Calculated properties

Q: What does r²SCAN+rVV10 give for ZnIn$_{2}$Te$_{2}$Se$_{2}$ in C2?
A: The highest phonon frequency is 217 cm-1, the highest longitudinal phonon frequency at gamma is 217 cm-1, the mean phonon frequency is 125 cm-1, the Debye temperature of the mean phonon frequency is 240 K, the widest phonon gap is 14 cm-1 and the zero point energy is 23.2 meV/atom.

Task: estimate the r²SCAN+U result for Y2FeCrO6 in P21/c (at 300 K).
Answer: frequency below which heat is carried in 100 nm grains (50%) 90 cm-1 and frequency below which heat is carried in 100 nm grains (90%) 268 cm-1